Within r2SCAN with spin–orbit coupling, CaTaBO5 in C2/c is found to have a valence-band spin-splitting energy of 0.00 meV, a spin-splitting parameter α of the valence band of 0.00 eV Å, a spin splitting of the conduction band of 0.00 meV and a linear spin-splitting coefficient of the conduction band of 0.00 eV Å.